Q: What does LDA give for MgCa3OF6 (#31)?
A: The energy of mixing ΔE_mix (reference states: Mg4OF6 and Ca4OF6, both in space group P42/nmc) is 28.47 meV/atom.